First-principles data

1. Cs2N3I (P4/mbm): rMS-RPBEl (remark: doubtful) directionally averaged hole effective mass (harmonic mean) 6.118 m₀
2. Cs2AgBr (R3m): TASK directionally averaged hole effective mass (harmonic mean) 3.148 m₀
3. Ba4Te3O (Pm-3m): TPSS directionally averaged hole effective mass (harmonic mean) 1.279 m₀
4. Ga8P3As4Sb (Pm): PBEsol+D3 (remark: doubtful: the gap is so narrow that the bands may be inverted) directionally averaged hole effective mass (harmonic mean) 0.103 m₀
5. K2SCl6 (C2/m): DFT-PBEsol (remark: doubtful) directionally averaged hole effective mass (harmonic mean) 1.860 m₀
6. SnHgSe2 (P63mc): r²SCAN+rVV10 (remark: doubtful) directionally averaged hole effective mass (harmonic mean) 1.000 m₀
7. AlScIn2N4 (C2/m): DFT-r2SCAN directionally averaged hole effective mass (harmonic mean) 0.505 m₀
8. NaGeP (R3m): DFT-PBEsol directionally averaged hole effective mass (harmonic mean) 0.438 m₀, G_VRH 27.74 GPa, Young's modulus E in the Hill approximation 68.48 GPa, elastic stiffness constant C11 111.1 GPa, elastic stiffness constant C12 23.46 GPa
9. Na4CaSb2 (R-3m): DFT-r2SCAN directionally averaged hole effective mass (harmonic mean) 0.519 m₀
10. Cs2InAs (Amm2): SCAN+rVV10 directionally averaged hole effective mass (harmonic mean) 1.322 m₀
11. Mg3ZnSe2Te2 (Amm2): HISS (remark: doubtful) directionally averaged hole effective mass (harmonic mean) 0.435 m₀
12. In2Ga2TeS5 (Cm): r²SCAN+D3(BJ) directionally averaged hole effective mass (harmonic mean) 0.482 m₀, largest normal-mode wavenumber at the simulation cell's Brillouin-zone center 392.3 1/cm, excess enthalpy over a mechanical mixture of Cmc21 InGaTe3 and Cmc21 InGaS3 14.15 meV atom⁻¹